At the LAK on r²SCAN geometries level, an In atom (neighbours O at 2.02, 2.10, 2.20, 2.21 and 2.26 Å; nearest metal Ga at 3.16 Å; 2.41 Å from the defect) at an O vacancy (charge +1; the missing O was bonded to 3 In and 1 Ga; nearest metals Ga at 1.9 Å, In at 2.1 Å, In at 2.4 Å, In at 2.5 Å and In at 3.7 Å) in amorphous In-Ga oxide (In:Ga = 3:1) (remark: a learned potential made the glass; this form is never the stable one in HSE06) shows a spin-up minus spin-down s-electron count in the atomic PAW sphere of 0.001 electrons, a p-orbital spin population in the atom's PAW sphere of -0.001 electrons and a d contribution to the atomic spin moment inside the PAW sphere of 0.002 electrons. At the DFT-LDA level, wurtzite AlN alloyed with Ca and Sn at 16.7% and 16.7% of the cation sites, respectively (single-domain, fully relaxed Al32Ca8Sn8N48 supercell, one special quasi-random structure) (remark: not checked against measurements) shows an elastic tensor component C11 of 278 GPa, an elastic tensor component C12 of 123 GPa, an elastic tensor component C13 of 107 GPa, an elastic tensor component C33 of 260 GPa and an elastic tensor component C44 of 77 GPa. At the r²SCAN+rVV10 level, a ferroelectric Pca2_1 Hf0.5Zr0.5O2(001) film sandwiched between Mo(110) electrodes under short-circuit conditions (8 cation planes thick, ordered alloy, bcc Mo strained to fit the film, abrupt single-domain model, polarization counted from cubic fluorite, with La in place of all the outermost cations and 1/2 O removed for each outermost cation at its top interface, polarized toward the top interface, planes counted from the interface that the polarization points away from) (remark: not checked against measurements) shows an out-of-plane polar cation–anion displacement in cation layer 2 of 0.26 angstrom, an out-of-plane polar cation–anion displacement in cation layer 3 of 0.28 angstrom, an out-of-plane polar cation–anion displacement in cation layer 4 of 0.28 angstrom, an out-of-plane polar cation–anion displacement in cation layer 5 of 0.28 angstrom, an out-of-plane polar cation–anion displacement in cation layer 6 of 0.27 angstrom and an out-of-plane polar cation–anion displacement in cation layer 7 of 0.26 angstrom. According to LAK on r²SCAN geometries, a Zn atom (neighbours O at 2.03, 2.05, 2.06 and 2.09 Å; nearest metal In at 2.97 Å; 2.15 Å from the defect) at an O vacancy (charge +1; the missing O was bonded to 2 Ga and 1 Zn; nearest metals Ga at 1.6 Å, Zn at 2.2 Å, Ga at 2.7 Å, Zn at 2.9 Å and Ga at 3.4 Å) in amorphous indium gallium zinc oxide with an atomic ratio of In:Ga:Zn = 2:1:2 (remark: a learned potential made the glass; this form is never the stable one in HSE06) has a spin-up minus spin-down s-electron count in the atomic PAW sphere of 0.007 electrons, a p-orbital spin population in the atom's PAW sphere of 0.012 electrons and a d contribution to the atomic spin moment inside the PAW sphere of 0.015 electrons. According to ωB97M-V without VV10//ωB97X-D3(BJ), gaseous InMe3(PH3) (name: trimethyl(phosphine)indium) (remark: not checked against measurements) has an average static electronic dipole polarizability of 16.3 Å^3. According to HSE06 on r²SCAN+rVV10 geometries, wurtzite ZnO with Mg on 33.3% of the cation sites ((0001) film at +2% biaxial strain, one quasi-random Zn32Mg16O48 cell, lowest unconstrained path found for polarization reversal in 48 formula units) has a calculated E_gap (at the transition state) of 3.4 eV. At the r²SCAN level, 3C-SiC (F-43m) with Ge on 0.926% of the C sites (4.5×10²⁰ cm⁻³) (periodic array of neutral dopants, at the undoped r2SCAN lattice, no spin-orbit coupling) (remark: not checked against measurements) shows a number of mobile carriers per dopant in the bands of the host of 0.00. According to scalar-relativistic r²SCAN, a pair of neutral V and In atoms in vacuum (lowest-energy electronic solution found) has an E_HOMO at R = 0.25 Å of -2.52 eV, an E_HOMO at R = 0.3 Å of -4.79 eV, an E_HOMO at R = 0.35 Å of -4.47 eV, an E_HOMO at R = 0.4 Å of -4.94 eV, an E_HOMO at R = 0.45 Å of -4.85 eV and an E_HOMO at R = 0.5 Å of -4.30 eV.